Calculated properties

Compound  Symmetry  System  Theory  Remark  Result
Li2RhAl  F-43m  -  PBEsol + Boltzmann transport with electron-phonon scattering  the same calculation in r2SCAN missed its lab check  ρph(295 K) 7.04 μΩ·cm; EMFP at 295 K (ρλ product / phonon-limited resistivity) 13.5 nm
LiRhAl2  Fm-3m  -  r²SCAN + Boltzmann transport with electron-phonon scattering  this method missed its lab check  ρph(295 K) 8.57 μΩ·cm; EMFP at 295 K (ρλ product / phonon-limited resistivity) 9.77 nm
tetragonal OPd  P4_2/mmc  -  RPBE + Boltzmann transport with electron-phonon scattering  the same calculation in r2SCAN missed its lab check; it has a gap, or nearly one, in some functional, so may be no metal  electrical resistivity due to phonon scattering at 295 K, current along a 21.1 μΩ·cm; electrical resistivity due to phonon scattering at 295 K, current along c 46.6 μΩ·cm; phonon-limited resistivity 3/Tr(σ) at 295 K 25.8 μΩ·cm; EMFP at 295 K (ρλ product / phonon-limited resistivity) 16.5 nm
Ni3Sb  Pmmn  with the a axis shorter than b  PBEsol + Boltzmann transport  the same calculation in r2SCAN missed its lab check  electrical resistivity due to phonon scattering at 295 K, current along a 8.39 μΩ·cm; electrical resistivity due to phonon scattering at 295 K, current along b 15.0 μΩ·cm; electrical resistivity due to phonon scattering at 295 K, current along c 11.3 μΩ·cm; directionally averaged electron-phonon resistivity at 295 K 10.9 μΩ·cm
cubic Cu  Fm-3m  -  RPBE + Boltzmann transport  -  ρph(295 K) 1.87 μΩ·cm; ρph(373 K) 2.40 μΩ·cm; ρph(673 K) 4.42 μΩ·cm
tetragonal Si2W  I4/mmm  -  RPBE + Boltzmann transport  the same calculation in r2SCAN missed its lab check  electrical resistivity due to phonon scattering at 295 K, current along a 14.4 μΩ·cm; electrical resistivity due to phonon scattering at 295 K, current along c 9.47 μΩ·cm; directionally averaged electron-phonon resistivity at 295 K 12.3 μΩ·cm
cubic Laves phase Cr2Ti  -  -  r²SCAN + Boltzmann transport with electron-phonon scattering  this method missed its lab check  ρph(295 K) 14.0 μΩ·cm; EMFP at 295 K (ρλ product / phonon-limited resistivity) 9.43 nm
epsilon-Cu3Sn  Pmmn  with the a axis shorter than b  RPBE + Boltzmann transport  the same calculation in r2SCAN missed its lab check  electrical resistivity due to phonon scattering at 295 K, current along a 6.54 μΩ·cm; electrical resistivity due to phonon scattering at 295 K, current along b 7.55 μΩ·cm; electrical resistivity due to phonon scattering at 295 K, current along c 8.15 μΩ·cm; directionally averaged electron-phonon resistivity at 295 K 7.35 μΩ·cm
B1 HfN  -  -  RPBE + Boltzmann transport  the same calculation in r2SCAN missed its lab check; the phonons aren't converged  ρph(295 K) 14.0 μΩ·cm; ρph(373 K) 18.4 μΩ·cm; ρph(673 K) 35.1 μΩ·cm
yuanjiangite (AuSn)  -  -  r²SCAN + Boltzmann transport  this method missed its lab check  electrical resistivity due to phonon scattering at 295 K, current along a 10.6 μΩ·cm; electrical resistivity due to phonon scattering at 295 K, current along c 14.7 μΩ·cm; directionally averaged electron-phonon resistivity at 295 K 11.7 μΩ·cm
D019 MoRh3  P63/mmc  -  r²SCAN + Boltzmann transport with electron-phonon scattering  this method missed its lab check  electrical resistivity due to phonon scattering at 295 K, current along a 19.7 μΩ·cm; electrical resistivity due to phonon scattering at 295 K, current along c 19.4 μΩ·cm; phonon-limited resistivity 3/Tr(σ) at 295 K 19.6 μΩ·cm; EMFP at 295 K (ρλ product / phonon-limited resistivity) 4.62 nm
hexagonal Laves phase Be2Re  -  -  r²SCAN + spin-orbit coupling + Boltzmann transport  the same calculation in r2SCAN missed its lab check  electrical resistivity due to phonon scattering at 295 K, current along a 18.9 μΩ·cm; electrical resistivity due to phonon scattering at 295 K, current along c 13.4 μΩ·cm; directionally averaged electron-phonon resistivity at 295 K 16.6 μΩ·cm